LAK on r2SCAN geometries run on amorphous InGaZnO4, O atom (bonded to 1 In and 3 Zn; 3.98 Å from the defect) at an O vacancy (charge +2; the missing O was bonded to 2 In and 2 Zn; nearest metals Zn at 2.2 Å, In at 2.3 Å, In at 2.4 Å, Zn at 2.5 Å and Zn at 3.4 Å) (remark: such values missed their lab check; a learned potential made the glass) finished: ¹⁷O quadrupolar coupling constant C_Q = 3.09 MHz
RPBE run on TiAl2 (Cmmm, #65), V_Ti defect, in the setting with a < b (remark: the same calculation in r2SCAN missed its lab check on diffusion in compounds; uses lower magnetic states in which it wasn't relaxed) finished: migration barrier along the a axis = 2.20 eV, activation energy for diffusion along a (formation + migration), stoichiometric crystal at 300 °C = 3.45 eV, b-axis migration barrier = 2.20 eV, activation energy for diffusion along b (formation + migration), stoichiometric crystal at 300 °C = 3.46 eV
scalar-relativistic LDA run on Pd + Ba system (two neutral atoms in free space), lowest state found, referenced to the free atoms (remark: not checked against measurements) finished: interaction potential at an internuclear distance of 0.35 Å = 9309.0 eV, interaction potential at an internuclear distance of 0.4 Å = 6468.2 eV, interaction potential at an internuclear distance of 0.45 Å = 4671.1 eV, interaction potential at an internuclear distance of 0.5 Å = 3449.1 eV, interaction potential at an internuclear distance of 0.6 Å = 1931.8 eV, interaction potential at an internuclear distance of 0.7 Å = 1117.7 eV
scalar-relativistic r2SCAN run on As + Mo system (two neutral atoms in free space), lowest state found, a positive value means Mo is the positive end of the dipole finished: dipole moment function μ(R) at R = 0.3 Å = -3.52 D, dipole moment function μ(R) at R = 0.35 Å = 1.12 D, dipole moment function μ(R) at R = 0.4 Å = 0.93 D, dipole moment function μ(R) at R = 0.45 Å = -0.60 D, dipole moment function μ(R) at R = 0.5 Å = -0.47 D, dipole moment function μ(R) at R = 0.6 Å = -0.67 D
r2SCAN+rVV10 run on 6-atom Al cluster on α-cristobalite SiO2(101) at 4.9 F nm⁻², most favorable adsorption geometry found, cluster unreacted with the surface (remark: this method missed its lab check; rests on an intact structure that is metastable against reacting with the surface) finished: energy released per atom when isolated adatoms aggregate into the cluster (positive if exothermic) = 1.91 eV, adatom detachment energy (one atom, final state an isolated adatom) = 2.98 eV, E_form per atom (vs. bulk metal) = 1.59 eV, E_b/n relative to isolated gas-phase atoms (positive = bound) = 2.15 eV, energy to split into supported clusters of 4 and 2 atoms = 4.08 eV, energy to split into supported clusters of 3 and 3 atoms = 3.82 eV
PBEsol run on aluminum substituted for titanium at the coherent interface between C54-phase TiSi2(001) and oxygen-terminated alpha-quartz SiO2(0001), one solute atom per 0.59 nm², matched at 1:1 surface cells, rotated by 0.1°, SiO2 strained by -2.9% and -3.4%, with a the shortest axis and c the longest (remark: the same calculation in r2SCAN missed its lab check; an idealized interface, with no sites tried inside the SiO2; the fracture surfaces are metastable; the conductor would break within itself first; the bare oxygen-rich face may have a lower form) finished: Rice-Wang change in work of separation per solute atom, solute on the TiSi2 fracture surface (negative if embrittling) = -0.70 eV
RPBE + dilute-defect thermodynamics with r2SCAN vibrations run on Al5Mo (R-3c), Mo on Al's site, site of multiplicity 12 and symmetry 3. (remark: not checked against measurements) finished: log₁₀ of the thermal-equilibrium defect concentration per lattice site at 400 °C at exact stoichiometry = -15.0, log10 of the equilibrium defect concentration per lattice site at 400 °C with 0.2 at.% excess Al = -18.5, log10 of the equilibrium defect concentration per lattice site at 400 °C with 0.2 at.% excess Mo = -3.2
PBEsol ΔSCF on r2SCAN+rVV10 geometries run on a-Al2O3 (7.2 F/nm²), Cl atom (bonded to H, and to Al of the surface; donating an H bond to F) of intact adsorbed HCl, 0.90 nm⁻² coverage (remark: its lab check passed, but had no case like this; one small patch, and a learned potential made the glass; the surface is metastable, as it has a lower form; a bond of the surface opens) finished: E_B(Cl 2p3/2) (adsorbate-free surface E_vac = 0, calibrated to one experimental line) = 207.01 eV